Calculated properties

Task: estimate the DFT (PBE) result for ordered WS0.5Se1.5 (No. 187) (remark: doubtful: it includes the strain energy of another functional's geometry).
Answer: E_form -0.56 eV/atom

Q: What does DFT (PBEsol) give for Sr3HfTi2O9 (P4/mmm) (remark: doubtful: it includes the strain energy of another functional's geometry)?
A: The E_form is -3.34 eV/atom.

Task: estimate the DFT (PBE) result for LaScRu2O6 (No. 146).
Answer: E_form -2.09 eV/atom

Q: What does DFT (PBEsol) give for YGaAl2N4 (No. 25)?
A: The E_form is -1.01 eV/atom.

Q: What does DFT (PBE) give for Mn4Ru2Co9Si5 (R-3m)?
A: The E_form is -0.38 eV/atom.

Q: What does PET-OMAD-S (machine-learned potential) give for TiPtSi2 (No. 31)?
A: The E_form is -0.67 eV/atom.

Q: What does PBE+D3(BJ)-ATM give for ordered Na0.5Li0.5O (No. 156)?
A: The E_form is -1.24 eV/atom.

Q: What does PBE+D3(BJ) give for CuIn (No. 123) (started as Cmmm) (remark: doubtful: it includes the strain energy of another functional's geometry)?
A: The E_form is 0.17 eV/atom.

Task: estimate the MS2 result for an ultrathin sheet of HfWS2Se2 (remark: doubtful: it includes the strain energy of another functional's geometry).
Answer: E_form -0.90 eV/atom

Q: What does DFT (PBEsol) give for BaScIr6Si4 (No. 191)?
A: The E_form is -0.69 eV/atom.

Task: estimate the DFT (PBE) result for GeTeO4 (Cmmm).
Answer: E_form -1.10 eV/atom

Q: What does DFT (LDA) give for Ta2TiCN2 (No. 6) (remark: doubtful: it includes the strain energy of another functional's geometry)?
A: The E_form is -1.14 eV/atom.

Q: What does DFT (PBEsol) give for tungsten triselenide (WSe3) (No. 14)?
A: The E_form is -0.07 eV/atom.

Task: estimate the PBE+D3(BJ) result for germanium oxide (GeO2) (No. 46).
Answer: E_form -1.46 eV/atom
Experiment gives GeO2 (amorphous) a formation enthalpy of -128.4 kcal/mol (298 K).

Q: What does MACE-MPA-0+D3(BJ) (machine-learned potential) give for YLuIn2O6 (No. 121)?
A: The E_form is -2.46 eV/atom.

Task: estimate the PET-OMat-S (machine-learned potential) result for Ru2CoCu (Pmm2).
Answer: E_form 0.23 eV/atom